Computed values

crystal, system, functional, remark, result
amorphous SiO2 with 4.1 OH per nm², "etch step (*O)2Si(OH)2 + HF(g) → (*O)SiF(OH)2 + *OH (HF breaking the Si-O back bond), at a site where one Si atom starts bonded to O at 1.60, O at 1.63, O at 1.64, O at 1.64 Å, 1.45 nm² cell", HSE06-D3(BJ)//r2SCAN+rVV10, "not checked against measurements; one patch of a glass that a learned potential made; one site of one small amorphous model; the surface is metastable, as it has a lower form", "adsorption energy of the reactant in the initial state, negative when bound -0.74 eV; ΔE_rxn (separated reactants → product) -0.46 eV; minimum ΔE_rxn over the sites sampled (separated reactants → product) -0.73 eV"
"Ge(100)-(2×1), with one H on each dimer atom", "etch step (*Ge)2(*GeH)GeH + Br(g) → (*Ge)2(*GeH)Ge• + HBr(g) (Br• taking H), 1.28 nm² cell", rev-vdW-DF2//r2SCAN+rVV10, "not checked against measurements; a state is metallic, and so sensitive to the k-mesh; the gas has taken charge in one state, which semilocal DFT tends to put too low; without the halogen atom's spin-orbit coupling", energy of adsorption before reaction (negative = favourable) -1.69 eV